Simulation summary

α-cristobalite SiO2(101) with 4.9 single silanols per nm², band of the Hf-N stretch of NH2 bonded to Hf and N (one mode per cell) at the reacting site after the step O-HfCl3* + N2H4 → O-HfCl2(NHNH2)* + HCl (earlier: HfCl4 binds at O-H and loses Cl as HCl), 1.6 nm² cell | PBEsol (remark: another conformer than in r2SCAN+rVV10; the product may have lower forms) | average length of the stretching bonds 2.272 Å